Formula  Symmetry  System  Functional  Remark  Result
ordered Hf<sub>0.5</sub>Zr<sub>0.5</sub>O<sub>2</sub>  Pc  vacancy-Y pair (V<sub>O</sub>–Y<sub>Zr</sub>), polar orthorhombic phase, alternating Hf/Zr (001) layers, charge state +1, O site coordinated by 2 Zr (2.04–2.16 Å) and 1 Hf (2.13 Å)  DFT (r2SCAN)  -  Bader atomic charge at a single O site (distance to defect centre: 3.1 Å) -1.32 e; Bader atomic charge at a single Zr site (distance to defect centre: 3.1 Å) 2.63 e; Bader atomic charge at a single Hf site (distance to defect centre: 3.1 Å) 2.60 e; 2-atom average of the O net atomic charge (Bader) at 3.2 Å from the defect center -1.35 e; Bader atomic charge at a single O site (distance to defect centre: 3.3 Å) -1.34 e; Bader atomic charge at a single O site (distance to defect centre: 3.4 Å) -1.33 e
gas-phase DEA pathway from CF<sub>3</sub>CN to the fragment anion CN⁻ and its neutral counterpart CF<sub>3</sub>  -  parent molecule: trifluoroacetonitrile  PBE0-D3(BJ)//ωB97X-D3(BJ)  not checked against measurements  thermochemical threshold at 0 K 0.97 eV
Al(CH3CH(CH2)CH3)2(dmap) adsorbed on Al/Ni-terminated NiAl(110)  -  dmap: 1-dimethylamino-2-propoxide  optB88-vdW//rev-vdW-DF2  the same calculation in rev-vdW-DF2 missed its lab check  chemisorption or physisorption energy (negative if bound) -2.03 eV; formation energy E<sub>f</sub> with respect to solid aluminum and gaseous CH<sub>4</sub>, H<sub>2</sub>O, NH<sub>3</sub> and H<sub>2</sub> 5.71 eV
wurtzite Al0.75Sc0.25N with Ga on 8.33% of the cation sites  -  (0001) film at +3% biaxial strain, one quasi-random Al32Sc12Ga4N48 cell  r2SCAN+rVV10  -  cell volume per cation 23.18 Å3; c/a 1.463; average internal cell parameter u, in units of c 0.4053; average in-plane stress (positive = tensile, negative = compressive) 9.1 GPa
acidic Ti–N hydrolysis of Ti(OH)<sub>3</sub>-NHTi(OH)<sub>3</sub> (oxidized Ti nitride surface cluster) with H<sub>3</sub>O⁺(aq)  -  3 additional explicit water molecules, 1 M etchant, hydrolysis  PBE0-D3(BJ)/SMD//B3LYP-D4  this method missed its lab check; includes the metal's uptake of water; the metal may hold too few waters; forms with a further bridge, which can be much lower, were left out  ΔG of the reactant complex vs. separated reactants (25 °C) -30.2 kJ mol⁻¹; relative Gibbs free energy of the Ti–N cleavage TS at 25 °C (separated reactants = 0) -2.1 kJ mol⁻¹; relative Gibbs energy of the post-reaction complex (25 °C, separated reactants as zero) -73.7 kJ mol⁻¹
an interstitial O2 molecule in amorphous In-Zn oxide (In:Zn = 2:1)  -  at a site beside a void where it rests at charge 0 as a triplet O2 molecule, with O bonded to Zn at 2.20 Å, and O bonded to Zn at 2.22 Å  HISS  a learned potential made the glass; not checked against measurements, and a related check on crystals missed; one site in one model; includes a lasting rearrangement of the glass  transition level ε(0/-1) measured down from the CBM 1.39 eV; transition level ε(-1/-2) measured down from the CBM 1.24 eV
one hafnium atom incorporated on the silicon sublattice in the outermost plane of the silicon-terminated (111) face of CoSi<sub>2</sub>  -  -  RPBE on rescaled rev-vdW-DF2 geometries  the same calculation in rev-vdW-DF2 missed its lab check on pure metals; the thin clean slab is slightly more stable with its upper planes slid  substitutional energy of Hf at the Si site (μ_Hf and μ_Si from the pure solids) 0.28 eV; segregation energy ΔE<sub>seg</sub> referenced to a like site 6.1 Å beneath the surface (negative values favour this site) -0.15 eV
the gas-phase reaction SiH2I2 + H2O → SiHI2(OH) + H2  -  -  CCSD(T)//PBE0-D3(BJ)  -  enthalpy change of the reaction at 298 K -88.8 kJ mol⁻¹
polar Pca2₁ ZrO<sub>2</sub> containing Mg on 3.12% of cation sites together with compensating O-site vacancies on 1.56% of O sites  -  (111) film, +2% biaxial strain, Zr<sub>31</sub>MgO<sub>63</sub> SQS cell, homogeneous polarization switching via Pbcm with O crossing the cation planes  HSE06 on r2SCAN+rVV10 geometries  -  calculated band gap E<sub>g</sub> (at the transition state) 4.93 eV
R3m InGaZnO<sub>4</sub> with 11.1% of the Zn atoms replaced by Hf (1.4×10²¹ cm⁻³)  -  Ga/Zn layer-ordered crystal, periodic neutral dopants, pristine r2SCAN cell, no SOC  TASK on r2SCAN geometries  not checked against measurements  centre of the Hf d level in the conduction band measured from the top of the valence band 6.20 eV; Hf d-band minimum in the conduction band (relative to E<sub>V</sub>) 5.99 eV; Hf d-level top in the CB (relative to VBM) 6.61 eV; occupancy of the Hf d level in the conduction band 0.0 %; projection of the conduction-band Hf d level onto the Hf atom 49 %
bcc Mo(110)/Mo(110) interface with 3.6 × 10¹⁴ H atoms/cm² between the two sides  -  bottom-up layer sequence, 0° between close-packed rows  r2SCAN + Landauer transport  this method missed its lab check on sharp joins of pure metals; an idealized interface  areal resistance 0.107 fΩ m²; 1 − T̄ (T̄ = mean electron transmission probability) 11.0 %; conductance per area from the Landauer formula 1.029 ×10¹⁵ S/m²
anatase (titanium dioxide)  -  N-for-O substitution (N<sub>O</sub>), charge 0, spin 1/2, about C2v symmetry, nucleus: Ti with 5 O at 1.92 to 2.00 Å and 1 N at 2.07 Å, 2.07 Å from the atom with the most spin  r2SCAN on HSE06 geometries  this charge is never the stable one; in a test radical the isotropic part was over 25% off the all-electron value  ⁴⁷Ti isotropic hyperfine coupling constant 4.80 MHz; ⁴⁷Ti anisotropic hyperfine coupling b (A∥ = a + 2b) -0.45 MHz
low-density amorphous form of SiO<sub>2</sub>  -  one HF molecule, at rest in the deepest energy well of a single cell, centered 2.54 Å from the closest atom of the undisturbed matrix, with a closest contact of 1.64 Å between H and O  r2SCAN+rVV10  the glass is a bond-switching model  highest harmonic vibrational wavenumber of the guest in the rigid glass 3490 cm-1; 2nd highest harmonic eigenfrequency of the guest with the glass immobilised 780 cm-1; 3rd highest harmonic frequency from the guest-only partial Hessian 660 cm-1; harmonic vibrational frequency of the guest's 4th highest mode with the glass atoms frozen 200 cm-1; harmonic vibrational frequency of the guest's 5th highest mode with the glass atoms frozen 100 cm-1; harmonic vibrational frequency of the guest's 6th highest mode with the glass atoms frozen 90 cm-1
monoclinic HfO2  P21/c  vanadium (V, which isn't a vacancy) on Hf's site, net spin 2 μB at charge -1 and 3 μB at charge -2  DD-r2SCAN  such values missed their lab check  Franck–Condon relaxation energy in charge state -1 after a vertical transition from charge state -2 1.12 eV; Huang–Rhys factor on the q = -1 potential energy surface, starting from the q = -2 structure 23; effective phonon energy at charge -1, -1/-2 configuration coordinate 42 meV; Franck–Condon relaxation energy in charge state -2 after a vertical transition from charge state -1 1.17 eV; Huang–Rhys factor on the q = -2 potential energy surface, starting from the q = -1 structure 26; effective phonon energy at charge -2, -1/-2 configuration coordinate 39 meV
the reaction cyclo[CH2CH2CHCHCH2CHCHCH]* → cyclo[CCH2CH2CHCHCHCH2CH]* + H* on Al/Ir-terminated IrAl(110)  -  -  optB88-vdW//rev-vdW-DF2  not checked against measurements  Δ<sub>r</sub>E for separately adsorbed species -0.14 eV
gas-phase reaction RhCl2 → RhCl + Cl  -  -  a collision-limit estimate on PBE0-D3(BJ)  not checked against measurements; spin-orbit coupling is treated only roughly  common logarithm of an upper bound on the high-pressure-limit rate constant in s⁻¹ at 200 °C -18.5; common logarithm of an upper bound on the high-pressure-limit rate constant in s⁻¹ at 300 °C -12.4; common logarithm of an upper bound on the high-pressure-limit rate constant in s⁻¹ at 400 °C -8.1
gas-phase dissociative electron attachment e⁻ + Sn(iPr)(NMe2)2 → Sn(NMe2)2 + iPr⁻  -  -  r2SCAN-D4//ωB97X-D3(BJ)  not checked against measurements  thermochemical threshold at 0 K 1.00 eV
elementary step IrH(PF<sub>3</sub>)<sub>2</sub>* + * → IrH(PF<sub>3</sub>)* + PF<sub>3</sub>* on Ir(111)  -  -  harmonic transition-state theory on optB88-vdW//rev-vdW-DF2  the same calculation in rev-vdW-DF2 missed its lab check on barriers; the saddle has no imaginary mode on a rigid slab  log10 of the rate constant of the forward reaction in s⁻¹ at 200 °C 8.1; log10 of the rate constant of the forward reaction in s⁻¹ at 300 °C 8.8; log10 of the rate constant of the forward reaction in s⁻¹ at 400 °C 9.3; log10 of the reverse rate constant in s⁻¹ at 300 °C, per site at unit coverages 8.3
Al(110) + 6.7 O/nm² (adsorbed on the bare surface)  -  0.90 nm^2 surface supercell  r2SCAN+rVV10  a rebuilt layer, which a real surface needn't reach; this method missed its lab check on level shifts  electronic work function 4.55 eV; work-function difference, modified minus unmodified surface 0.37 eV
Zn-doped monoclinic ZrO<sub>2</sub> (P21/c) with Zn on 3.12% of cation sites and charge-compensating vacancies on 1.56% of O sites  -  σ = 0, single SQS configuration, Zr<sub>31</sub>ZnO<sub>63</sub>  hybrid DFT (HSE06)  not checked against measurements  average high-frequency dielectric constant ε<sub>∞</sub> 4.47
H interstitial in low-density amorphous InGaZnO<sub>4</sub> (4.75 g/cm³)  -  site-averaged  DD-PBE0  a learned potential made the glass; not checked against measurements  (+1/-1) transition level below the conduction band minimum (only hydride configurations counted for charge -1) 0.02 eV
hydrolytic cleavage of the silicon–oxygen bond of the SiO<sub>2</sub> model compound Si(OSiH<sub>3</sub>)<sub>2</sub>Cl-OSiH<sub>3</sub> by H<sub>3</sub>O⁺ in aqueous acid  -  3 added explicit waters, c(etchant) = 1 mol/L, along the associative path  ωB97M-V/SMD//B3LYP-D4  this method missed its lab check; probably too high, as the hydronium must stay beside the bond  electronic energy change on forming the reactant complex from the isolated reactants -29.5 kJ mol⁻¹; electronic energy of TS1 (Si–O bond formation) relative to the isolated reactants -4.0 kJ mol⁻¹; electronic energy of the adduct intermediate relative to the separated reactants -12.3 kJ mol⁻¹; TS2 electronic energy referenced to the free reactants (Si-O bond-breaking step involving 2 H transfers) 48.2 kJ mol⁻¹; relative electronic energy of the product complex (separated reactants set to zero) -14.5 kJ mol⁻¹
bare copper(111)  -  trimethylaluminium adsorbed on a full inhibitor layer of acetic acid (bound by AcOH → C2H3O2* + ½ H2; 6.7 per nm²), simulation cell cross-section 1.48 nm²  r2SCAN+rVV10  not checked against measurements  ΔE<sub>ads</sub> for the molecularly adsorbed state (negative = stable) -0.38 eV
reaction CuCl* + Al* → AlCl* + Cu* on Al-terminated θ-CuAl2(001) precovered with 15.7 Al per nm²  -  cell cross-section 1.46 nm^2  RPBE//rev-vdW-DF2  the surface itself rearranges; an adsorbed state may be short-lived; it may split as it lands; the barrier may be too low, as DFT didn't follow the whole path; only an estimate, as no saddle converged  activation barrier with respect to the separately adsorbed reactants 0.41 eV
zinc-blende GaP  F-43m  interstitial Al, in the growth that favours it most, with chemical potentials relative to the elements of -0.44 eV for Al  r2SCAN with HSE06 band edges  a lower state may be missing; not checked against measurements  defect formation energy of the +2 charge state for E<sub>F</sub> at the valence band edge 1.88 eV; defect formation energy of the -1 charge state for E<sub>F</sub> at the valence band edge 6.62 eV
dissociation of gaseous NbO into Nb and O atoms  -  -  r2SCAN-D4//ωB97X-D3(BJ)  not checked against measurements  BDE(0 K) 7.53 eV
amorphous indium gallium zinc oxide with an atomic ratio of In:Ga:Zn = 2:1:1  -  O atom (of a hydroxyl; neighbours Ga at 1.89 Å (which has 4 O), Zn at 2.17 Å (5 O), In at 2.19 Å (5 O); H at 1.012 Å; 1.01 Å from the defect) at interstitial H (charge +1; as a hydroxyl; nearest metals Ga at 2.5 Å, In at 2.6 Å, In at 2.6 Å, Zn at 2.8 Å and In at 2.9 Å)  DFT (r2SCAN)  such values missed their lab check; a learned potential made the glass  NQCC C_Q for ¹⁷O -4.55 MHz; η<sub>Q</sub> 0.82
otherwise Cl-passivated Si(001)-(2 × 1) surface  -  reaction PCl3(g) → PCl2* + Cl* (dissociative adsorption) at the two atoms of one dimer (bare Si and bare Si), slab area 2.36 nm² per cell  r2SCAN+rVV10  -  TS bond length of the new P-Si bond 2.93 Å; TS bond length of the new Cl-Si bond 2.20 Å; TS bond length of the scissile P-Cl bond 2.45 Å
CoAl  Pm-3m  free-standing 0.42 nm thick (100) film, 3 atomic layers, both faces Al-terminated, 300 K, current along [011]  RPBE on rescaled PBEsol geometries  not checked against measurements  ballistic conductance per unit width 5.12 G₀/nm; ballistic conductance per unit cross-sectional area 0.920 ×10¹⁵ S/m²; (G<sub>bal</sub>/A)/(G<sub>bal</sub>/A)_bulk 2.20; conductivity relative to bulk at the same constant relaxation time 2.34; relative contribution of the majority spin channel to the total ballistic conductance 69 %
Rh  Fm-3m  free-standing 1.1 nm thick (111) film, 5 atomic layers  RPBE on rescaled r2SCAN geometries  not checked against measurements  excess energy with respect to bulk at 0 K 0.287 eV per atom; surface excess energy based on nominal area at 0 K 1.79 J m-2
transformation of Si(OH)<sub>3</sub>(OSi(OH)<sub>3</sub>) into Si(OH)<sub>3</sub>(OP(O)(OH)<sub>2</sub>) by aqueous H<sub>3</sub>PO<sub>4</sub> with release of Si(OH)<sub>4</sub>  -  1 M undissociated species in pure water, implicit solvent only  LC-ωPBE-D3(BJ)/SMD//B3LYP-D4  checked against only a few measurements  reaction Gibbs energy Δ<sub>r</sub>G at 25 °C 7.4 kJ mol⁻¹
4H-SiC  P63mc  Cl on C's site, 4H polytype, charge +2, spin 1/2, on the hexagonal site of C, about Cs symmetry, nucleus: Cl with 4 Si at 2.26 to 2.50 Å, part of the defect, 2.5 Å from the atom with the most spin  r2SCAN on HSE06 geometries  -  quadrupolar coupling constant C<sub>Q</sub> of chlorine-35 13.1 MHz; net spin within the atom's Voronoi cell 0.019 electrons